Calculated properties

We ran CCSD(T)//ωB97X-D3(BJ) on the gas-phase dissociative electron attachment e⁻ + V(NtBu)H3 → V(NtBu)H2 + H⁻ (remark: not checked against measurements; some of this molecule's thresholds have a large triples correction) and found that its thermodynamic threshold (T = 0 K) is 1.80 eV.
When H_i migration in NbSi2 (niobium disilicide) (P6_222, No. 180) (∥ (001) plane, direction of lowest diffusivity, no quantum tunneling) is calculated with r²SCAN + harmonic transition-state theory (remark: not checked against measurements), the log₁₀ D (D in m²/s) at 100 °C is -13.0, the log₁₀ D (D in m²/s) at 400 °C is -10.0, the log₁₀ D (D in m²/s) at 800 °C is -8.7, the diffusion Ea (local Arrhenius slope, 400 °C) is 0.48 eV and the log₁₀ of the diffusivity prefactor in m²/s at 400 °C is -6.4.
When amorphous W36Si14N50 with one added Pd atom (inserted into the largest voids, then relaxed, average over sites) is calculated with RPBE on r²SCAN geometries (remark: not checked against measurements; a learned potential made the glass; an estimate, as the glass settled further at some sites), the incorporation energy with respect to bulk Pd is 0.72 eV.
We ran ωB97X-D3(BJ) on the vapor-phase conversion of RhH(CO)3 into RhH(NH2)2(CO)3 via N2H4 oxidative addition and found that its ΔrS(298 K, 1 bar) is -151.2 J/(mol K) and its ΔZPE of reaction is 0.9 kJ mol⁻¹.
We ran r²SCAN on an In atom (bonded to 5 O at 2.07 to 2.23 Å) in amorphous In-Ga-Zn oxide (In:Ga:Zn = 5:1:6) (defect-free, quenched sample 6) (remark: such values missed their lab check, which had only other elements; a learned potential made the glass; the sign means little, as η is near 1) and found that its ¹¹⁵In NQCC (C_Q) is 281 MHz and its electric field gradient asymmetry parameter is 0.96.
We ran binary-encounter-Bethe (BEB) theory on G0W0 levels//ωB97X-D3(BJ) on gaseous CF3CF2CH3 (name: 1,1,1,2,2-pentafluoropropane) (remark: not checked against measurements) and found that its incident electron energy at maximum ionization cross section is 111 eV.
We ran PBE0-D3(BJ) on r²SCAN+rVV10 geometries on the reaction Y-O + HBr → Y-Br + H-O of one molecule with one Y-O bond in amorphous-phase Y2O3 (a single bond of length 2.2 Å selected for low TS energy, target Y bound to 6 O, departing O bound to 4 Y at 92°, 113° and 136° from the bond) (remark: a learned potential made the glass) and found that its theoretical Eg (Γ point, unreacted cell without the molecule) is 5.98 eV.
We ran r²SCAN+rVV10 on centrosymmetric orthorhombic (Pbcn) HfO2 with Y dopants on 12.5% and W dopants on 6.25% of the metal sites (fully relaxed Hf26Y4W2O64 supercell, one special quasi-random structure) and found that its mean qB(Y) is 2.26 e, its mean qB(Hf) is 2.73 e, its mean qB(W) is 3.15 e and its mean qB(O) is -1.35 e.
We ran PBEsol ΔSCF on r²SCAN+rVV10 geometries on a surface Al atom (bonded to 3 N; 2.1 Å below the adsorbate-free surface's top heavy atom) beside reacted InMe3 (split into C2H6In (on Al and F) and CH3 (on Al)) on AlN(0001) with 0.75 F per top-layer Al atom (at a coverage of 1.00/nm²) (remark: its lab check passed, but had no case like this; the slab has an unscreened polarization field; the slab's own field lowers the top's lines by roughly 0.55 eV against the substrate's; its calibration, in a metal, may not carry over; other products may be lower) and found that its binding energy Eb of the aluminum 2p3/2 level with respect to the vacuum level of the surface without adsorbates (calibrated to one measured line) is 80.49 eV.
We ran ωB97M-V//ωB97X-D3(BJ) on gaseous CoCp(CO)(OH2) (name: aqua(carbonyl)(cyclopentadienyl)cobalt) (remark: the singlet is spin-contaminated, so the true gap may differ much; a ground state's spin is unsure) and found that its ΔE_elec(singlet − triplet) is 0.39 eV.
When the reaction Ru(Me-amd)2(CO)2* → Ru(Me-amd)2(CO)* + CO* on Ru(0001) precovered with 13.2 Al per nm² (1.59 nm² cell, Me-amd: N,N'-dimethylacetamidinate) is calculated with RPBE//rev-vdW-DF2 (remark: the surface itself rearranges; the search may have missed a lower arrangement of the layer), the transition-state energy relative to the gas-phase reactant is 3.02 eV.
When an O atom (bonded to 3 In; 1.88 Å from the defect) at interstitial H (charge -1; as a hydroxyl; nearest metals In at 2.5 Å, In at 2.6 Å, In at 2.8 Å, In at 2.9 Å and In at 3.0 Å) in In2O3 with an amorphous structure is calculated with r²SCAN (remark: such values missed their lab check; a learned potential made the glass; it may ionize in a larger cell; metals trap two of the electrons, and in HSE06 such forms are almost never as stable as charge +1; includes a lasting rearrangement of the glass; the sign means little, as η is near 1), the ¹⁷O quadrupolar coupling constant C_Q is 2.31 MHz and the electric field gradient asymmetry parameter is 1.